Ca5PdAg4 in P4/mmm, +1% uniaxial strain along [100], other dimensions held / DFT-HSE06 / calculated band gap: 0.00 eV
In6As5Sb in P3m1 / DFT-r2SCAN / calculated band gap: 0.00 eV
AtIBr2 in Cmc21 / HSE06+D3(BJ) (remark: doubtful: this method may have relaxed the cell to another structure than the given one) / calculated band gap: 2.19 eV
strontium molybdenum oxide Sr3MoO6 in P2_1/c, (100) in-plane biaxial strain of -1% / DFT-HSE06 / calculated band gap: 3.71 eV
indium sesquioxide in Cmcm / evGW0@r2SCAN / calculated band gap: 1.56 eV [lab value: In2O3 (cubic, Ia-3): band gap = 2.6 eV (indirect, forbidden)]
lead diiodide in Pnma / DD-RSH-CAM / calculated band gap: 3.25 eV [lab value: PbI2 (P-3m1): band gap = 2.4 eV]
CaZnSiGeN4 in I-4, +2% biaxial strain in the (001) plane / DFT-r2SCAN / calculated band gap: 2.59 eV
ordered Sn1.5Ge2.5Pb3 in Cm / DFT-PBEsol / calculated band gap: 0.00 eV
lutetium aluminum hydride LuAlH6 in R-3m / DFT-HSE06 / calculated band gap: 2.96 eV
lithium bismuth antimonide Li9BiSb2 in Immm, ε_biax = +1.5% in the (001) plane, all other strains zero / DD-r2SCANH (remark: doubtful: the step to a band edge, which was taken from another method's bands, may not hold here) / calculated band gap: 1.34 eV
rock-salt indium(II) selenide / SCAN+rVV10 / calculated band gap: 0.00 eV [lab value: InSe (rhombohedral, R3m): band gap = 1.32 eV (indirect)]
C10Br8N2 in P2_1/c / evGW0@r2SCAN / calculated band gap: 4.78 eV